Computed values

crystal & space group & system & theory & result \\
\hline
orthorhombic magnesium technetium nitride Mg₃TcN₄ & Pmn2₁, No. 31 & (120)-oriented surface & DFT (r2SCAN) & work function 2.36 eV \\
trigonal chromium uranium oxide Cr₂UO₆ & P3̄1m, No. 162 & (21̄1̄2)-oriented surface & DFT (r2SCAN) & surface energy 1.50 J/m² \\